oxygen interstitial near the heterointerface of an amorphous HfO2 film on amorphous In2O3, 2.4 Å deep in amorphous HfO2 measured from interface 1, +2 state with 1 Hf and 2 O neighbours, -2 state with 2 Hf and 2 In neighbours by r²SCAN (remark: one site in one model; a metastable level in HSE06; the defect moves or rebonds away from this site; the same calculation in HSE06 missed its lab check) -> 0/-1 trap level above the valence band edge of amorphous In2O3 0.98 eV